Simulation summary

When the band of the O-H stretch of OH bonded to three La (8 modes per cell) on hydroxylated hexagonal La2O3(0001) at a coverage of 10.0 OH per nm² (1.2 nm² cell) is calculated with GGA-PBEsol (remark: not checked against measurements; one of several forms of this termination), the infrared intensity per cell for polarization perpendicular to the surface is 59 km/mol. When the band of the Si-H stretch of SiH bonded to three C (one mode per cell) at the reacting site before the step Cl* + H* → HCl(g) (at two neighbouring top atoms (Si-Cl and Si-H)) on otherwise H-covered 4H-SiC(0001) (1.0 nm² cell) is calculated with GGA-PBEsol (remark: not checked against measurements; rough, from few k-points), the per-cell infrared absorption intensity summed over x and y in the surface plane is 0.1 km/mol. We ran GGA-PBEsol on the band of the N-H stretch of weakly hydrogen-bonded NH2 bonded to Hf and Si (one mode per cell) at the reacting site after the step N-H* + Hf(NEtMe)4 → N-Hf(NEtMe)3* + HNEtMe on α-cristobalite SiO2(101) with 4.9 NH2 per nm² (1.6 nm² cell) (remark: not checked against measurements; one of several forms of this termination; the product may have lower forms) and found that its infrared intensity per cell for polarization perpendicular to the surface is 0.7 km/mol. We ran rev-vdW-DF2 on the band of the rock of CH3 bonded to Si (mixed with the antisymmetric Si-C stretch of CH3 bonded to Si; the 3rd highest in wavenumber of 3 such; 2 modes per cell) at the reacting site after the step Si-H* + SiMe3(NMe2) → Si-SiMe3* + HNMe2 on H–Si(110) (one Si–H bond per surface Si) (1.3 nm² cell) (remark: not checked against measurements; the product may have lower forms) and found that its infrared intensity per cell for polarization perpendicular to the surface is 0.1 km/mol. We ran GGA-PBEsol on the band of the antisymmetric Hf-Cl stretch of Cl bonded to Hf (2 modes per cell) at the reacting site after the step C-H* + HfCl4 → C-HfCl3* + HCl on diamond(111), with one H on each top C atom (0.9 nm² cell) (remark: not checked against measurements; the product may have lower forms; rough, from few k-points) and found that its per-cell infrared absorption intensity summed over x and y in the surface plane is 200 km/mol. When the band of the symmetric N-H stretch of weakly hydrogen-bonded NH2 bonded to Al and Hf (one mode per cell) at the reacting site after the step N-H* + Hf(NEtMe)4 → N-Hf(NEtMe)3* + HNEtMe on AlN(10-10) with 1 ML NH2 atop surface Al and 1 ML H atop surface N (one per site) (0.9 nm² cell) is calculated with GGA-PBEsol (remark: not checked against measurements; the product may have lower forms), the infrared intensity per cell for polarization perpendicular to the surface is 0.7 km/mol. When the band of the rock of CH3 bonded to N (mixed with the antisymmetric deformation of CH3 bonded to N; the highest in wavenumber of 4 such; one mode per cell) at the reacting site after the step N-H* + SiMe3(NMe2) → N-SiMe2(NMe2)* + CH4 on β-Si3N4(0001) with 6.0 NH2/nm² and 6.0 NH/nm² (1.5 nm² cell) is calculated with r²SCAN+rVV10 (remark: not checked against measurements; the product may have lower forms), the infrared intensity per cell for polarization perpendicular to the surface is 10 km/mol. When the band of the Ge-Si stretch of SiH3 bonded to Ge (2 modes per cell) at the reacting site after the step Si2H6(g) → SiH3* + SiH3* (at the two atoms of one dimer (bare Ge and bare Ge)) on otherwise H-covered Ge(001)-2×1 (2.6 nm² cell) is calculated with r²SCAN+rVV10 (remark: not checked against measurements; this method's intensities are noisy on Si and Ge, and weak ones by twofold or more; the product may have lower forms), the infrared intensity per cell for polarization perpendicular to the surface is 0.0 km/mol. We ran rev-vdW-DF2 on the band of the O-C stretch of CH3 bonded to O (mixed with the skeletal bend at Ru bonded to O and 9 Ru; one mode per cell) at the reacting site before the step OMe* + H* → MeOH (earlier: MeOH dissociates at a bond to H) on bare Ru(0001) surface (1.0 nm² cell) (remark: not checked against measurements) and found that its infrared intensity per cell for polarization perpendicular to the surface is 50 km/mol. When the band of the O-H stretch of weakly hydrogen-bonded OH bonded to Hf (the higher in wavenumber of 2 such; one mode per cell) at the reacting site after the step O-H* + HfI4 → O-HfI3* + HI on hydroxylated (-111)-oriented monoclinic HfO2 surface with 2.3 × 10¹⁴ terminal and 2.3 × 10¹⁴ bridging OH per cm² (1.3 nm² cell) is calculated with rev-vdW-DF2 (remark: not checked against measurements; the product may have lower forms), the infrared intensity per cell for polarization perpendicular to the surface is 17 km/mol. We ran rev-vdW-DF2 on the band of the bend of OH bonded to three In (the higher in wavenumber of 2 such; 3 modes per cell) on hydroxylated cubic bixbyite In2O3(111) at a bridging OH coverage of 3.4 per nm² (1.8 nm² cell) (remark: not checked against measurements) and found that its infrared intensity per cell for polarization perpendicular to the surface is 0.5 km/mol. When the band of the O-H stretch of OH bonded to Zr (3 modes per cell) on hydroxylated (-111) face of monoclinic-phase ZrO2 with singly coordinated OH at 2.3 nm⁻², bridging OH at 2.3 nm⁻² and molecular H2O at 2.3 nm⁻² (1.3 nm² cell) is calculated with rev-vdW-DF2 (remark: not checked against measurements), the infrared intensity per cell for polarization perpendicular to the surface is 20 km/mol. We ran r²SCAN+rVV10 on the band of the bend of SiH bonded to two Ge and Si (2 modes per cell) at the reacting site after the step SiH2Cl2(g) → SiHCl2* + H* (at the two atoms of one dimer (bare Si and bare Si)) on clean Si0.25Ge0.75(001)-2×1 (2.5 nm² cell) (remark: not checked against measurements; this method's intensities are noisy on Si and Ge, and weak ones by twofold or more; the product may have lower forms) and found that its infrared intensity per cell for polarization perpendicular to the surface is 0.8 km/mol. We ran GGA-PBEsol on the band of the bend of OH bonded to two Al and Mo (2 modes per cell) at the reacting site after the step O-H* + O-MoF5* → (O)2MoF4* + HF (earlier: MoF6 binds at O-H and loses F as HF) on hydroxylated α-Al2O3(0001), with 15.3 bridging OH per nm² (1.4 nm² cell) (remark: not checked against measurements; the product may have lower forms; less sure, as it couples to atoms that were held; rough, from few k-points) and found that its per-cell infrared absorption intensity summed over x and y in the surface plane is 480 km/mol.